We ran PBEsol on H4 Hf1 Mg1 [R-3m] and found that its phonon-limited resistivity at 300 K along the best direction is 10.45 μΩ cm, its ratio of the highest to the lowest resistivity by direction is 10.12, its phonon-limited resistivity at 77 K by Ziman's formula is 2.15 μΩ cm, its rise of the phonon-limited resistivity with temperature at 300 K is 0.44 % per K, its Drude lifetime of the electrons at 300 K is 16.3 fs and its plasma energy in PBEsol is 4.49 eV.
We ran r2SCAN+rVV10 on F2 O4 Ti3 [P4/mmm] and found that its formation energy is -3.4 eV per atom.
We ran r2SCAN+rVV10 on Cd1 Cl6 Mg2 [P-31m] and found that its theoretical band gap is 4.9 eV.
We ran HSE06 on Cu2 O2 Zn1 [C222] and found that its volume is 12 Å³ per atom.